DFT results

Fd-3m Si(100) on Ima2 Sr2In2O5(100) / r2SCAN+rVV10 / shortest interatomic distance across the interface 1.64 Å / dipole-induced potential shift at the interface 0.53 eV
InAs1−xPx (x = 0.3125)–CdS1−xSex (x = 0.3125) heterointerface on a (110) InP substrate / HSE06 with spin–orbit coupling / hole barrier from InAs0.6875P0.3125 into CdS0.6875Se0.3125 1.118 eV / computed band gap Eg of InAs0.6875P0.3125 0.660 eV / computed band gap Eg of CdS0.6875Se0.3125 1.799 eV
P-31m BaSb2O6(11-20) on F-43m CdS(100) / r2SCAN+rVV10 with HSE06 band edges / hole barrier from BaSb2O6 into CdS -1.80 eV / electron barrier from CdS into BaSb2O6 0.95 eV
Hg0.25Zn0.75S0.9375Te0.0625–AlAs1−xSbx (x = 0.1875) heterointerface on a (110) GaAs substrate / HSE06 with spin–orbit coupling / hole barrier from Hg0.25Zn0.75S0.9375Te0.0625 into AlAs0.8125Sb0.1875 -0.901 eV / computed band gap Eg of Hg0.25Zn0.75S0.9375Te0.0625 1.820 eV / computed band gap Eg of AlAs0.8125Sb0.1875 1.402 eV
AlN (10-10) with a ScRh overlayer / DFT (r2SCAN) / areal energy density of the interface 1.78 J m-2
Pbcn V2C(110) on P21/m ZrS3(001) / r2SCAN+rVV10 with HSE06 band edges (remark: this method failed a lab check: a barrier's change between two metals on one substrate) / barrier height ΦBn 0.05 eV / barrier height ΦBp 1.91 eV
Cd (0001) on TiO2 (100) (rutile type) / r2SCAN+rVV10 / interfacial distance 2.64 Å
Mo3Ga (110)/ZnSe (110) stack / r2SCAN+rVV10 / shortest interatomic distance across the interface 2.52 Å / dipole-induced potential shift at the interface -0.65 eV
Te in place of Si at the interface of C49-TiSi2(010) on Si(001), 1.69×10¹⁴ per cm² / hybrid DFT (HSE06) (remark: the contact is strongly strained; a lone dopant may differ; an idealized interface; the same calculation in r2SCAN failed its lab check) / interfacial segregation energy (Si bulk reference) -2.67 eV
Rh (111) on X1 oxyorthosilicate-structured La2SiO5 (−101) / r2SCAN+rVV10 (remark: this method failed a lab check: a work of adhesion's change between two substrates) / work of interfacial separation per unit area 1.32 J m-2 / Wad (capped at 2γ_metal) 1.32 J m-2 / Young contact angle θY 120 °
ZnO (10-10) with an YRh overlayer / r2SCAN with HSE06 band edges (remark: this method failed its lab check) / barrier height ΦBn -0.32 eV / barrier height ΦBp 2.82 eV
β-(AlxGa1−x)2O3 (x = 0.125)–β-Ga2O3 heterointerface on a (−201) β-In0.25Ga1.75O3 substrate / a dielectric-dependent hybrid with spin–orbit coupling (remark: this method failed a lab check: barrier for holes) / hole barrier from β-Al0.25Ga1.75O3 into β-Ga2O3 0.002 eV
Ga2AsP (001) [zincblende (100)]/CuBr (100) heterointerface, lattice match 2 / hybrid DFT (HSE06) (remark: not checked against measurements) / hole barrier from Ga2AsP into CuBr 0.88 eV / electron barrier from CuBr into Ga2AsP 0.46 eV
ScAlCO (01-12) contacted by HfTe2 (0001) / r2SCAN+rVV10 with HSE06 band edges (remark: this method failed a lab check: a barrier's change between two metals on one substrate) / barrier height ΦBn 1.05 eV / barrier height ΦBp 0.12 eV
As2Te3 (100) contacted by LaMg (100) / r2SCAN+rVV10 with HSE06 band edges (remark: this method failed a lab check: a barrier's change between two metals on one substrate) / barrier height ΦBn 0.15 eV / barrier height ΦBp 0.51 eV
ZnSe (001) with a TiAl3 overlayer / DFT (r2SCAN) / areal energy density of the interface 0.76 J m-2
Mg3Sb2 (10-11) contacted by AcH2 (110) / r2SCAN+rVV10 with HSE06 band edges (remark: this method failed a lab check: a barrier's change between two metals on one substrate) / barrier height ΦBn -0.25 eV / barrier height ΦBp 0.77 eV
ScAl3N4 (010)/Ru (10-11) stack / r2SCAN+rVV10 (remark: this method missed its lab check) / static relative permittivity of the film normal to the interface 9.17
Ru (0001)/Ti5Si3 (0001) stack / r2SCAN+rVV10 / interface separation energy 5.26 J m-2 / shortest interatomic distance across the interface 2.41 Å / ΔΦ (Ru relative to Ti5Si3) 0.55 eV
crystalline NbPt on amorphous ZrO2 with 2 O/nm² between them / DFT (r2SCAN) (remark: a learned potential made the glass) / separated-electrode WF 4.663 eV / work of separation with slabs frozen at the interface geometry 3.829 J m-2
Im-3m Fe(110) on R-3c GaF3(10-14) / r2SCAN+rVV10 (remark: this method failed a lab check: work of separation) / interface separation energy 1.53 J m-2
YB12 (111)/Pd (111) stack / r2SCAN+rVV10 / interface separation energy 5.00 J m-2 / shortest interatomic distance across the interface 2.15 Å / ΔΦ (YB12 relative to Pd) 0.47 eV
Y(0001) on C(110) (diamond structure) / r2SCAN+rVV10 / interfacial distance 1.86 Å
SrPd2 (110)/ScPtSb (110) stack / r2SCAN+rVV10 (remark: this method failed a lab check: work of separation) / interface separation energy 2.13 J m-2